Calculated properties

* InGaTeS5 [P1]: PET-OMAD-S (machine-learned potential) Voigt–Reuss–Hill shear modulus 5.82 GPa, E_Hill 15.22 GPa, largest normal-mode wavenumber at the simulation cell's Brillouin-zone center 373.9 cm⁻¹, Poisson's ratio (Voigt–Reuss–Hill average) 0.307, longitudinal acoustic velocity (polycrystalline average) 2.398 km s⁻¹, speed of sound (shear waves, polycrystal) 1.265 km s⁻¹